Compound, System, Theory, Remark, Result
(323) TB in β-Sn, -, DFT (r2SCAN), this method missed its lab check; r2SCAN puts another bulk phase lower; a lower structure may exist; may depend on the cell's size; the boundary is a wide layer; sensitive to the k-points, γ_GB 0.247 J/m²; volume expansion per unit grain boundary area 0.55 Å
the (031) twin boundary in C54 TiSi2, with a the shortest axis and c the longest, DFT-PBEsol, not checked against measurements, γ_GB 0.740 J/m²
the Σ39 (752)[-111] symmetric tilt grain boundary in CsCl-type NiAl, -, RPBE, not checked against measurements, γ_GB 0.998 J/m²
the asymmetric 48.9° grain boundary (1 -4 0)/(-10 -2 7) (Σ51) in fcc Al, -, RPBE, not checked against measurements, γ_GB 0.5 J/m²
(103) boundary between twin-related grains of MnP-type NiSi, -, DFT (r2SCAN), not checked against measurements; a lower structure may exist, γ_GB 0.733 J/m²; areal excess volume 0.12 Å
Σ11 (77-1)/(-5-57)[1-10] asymmetric tilt grain boundary in rock-salt MgO, -, DFT (r2SCAN), not checked against measurements, γ_GB 2.466 J/m²; volume expansion per unit grain boundary area 0.55 Å
Sigma 25 (710)[001] symmetric tilt CSL boundary in Mo (BCC), -, DFT (r2SCAN), this method missed its lab check, γ_GB 1.770 J/m²; volume expansion per unit grain boundary area 0.18 Å
the Σ83 (119)[1-10] symmetric tilt grain boundary in diamond-cubic Si, -, hybrid DFT (HSE06), not checked against measurements; a lower structure may exist; may depend on the cell's size, γ_GB 0.591 J/m²
the Σ13 (001) twist grain boundary in fcc Cu, -, DFT-PBEsol, the same calculation in r2SCAN missed its lab check, γ_GB 0.773 J/m²
Σ35 (513)[11-2] symmetric tilt grain boundary in rock-salt ZrN, -, DFT (r2SCAN), not checked against measurements, γ_GB 2.238 J/m²; areal excess volume 0.52 Å
Sigma 25 (710)[001] symmetric tilt CSL boundary in Fe (BCC), -, RPBE, the same calculation in r2SCAN missed its lab check, γ_GB 1.146 J/m²
Σ5 (310)[001] symmetric tilt grain boundary in fluorite NiSi2, -, DFT-PBEsol, not checked against measurements, γ_GB 0.838 J/m²
"hcp-Ru symmetric tilt GB, GB plane (33-62), tilt axis [1-100]", -, RPBE, the same calculation in r2SCAN missed its lab check, γ_GB 1.756 J/m²
(105)[010] symmetric tilt GB in C11b-structure MoSi2, -, DFT (r2SCAN), not checked against measurements, γ_GB 1.661 J/m²; areal excess volume 0.24 Å
Σ43 (335)[1-10] symmetric tilt grain boundary in CsCl-type IrAl, -, RPBE, not checked against measurements, γ_GB 1.247 J/m²
the asymmetric 61.9° grain boundary (1 -5 5)/(-7 -1 1) (Σ17) in fcc Ag, -, DFT (r2SCAN), not checked against measurements, γ_GB 0.37 J/m²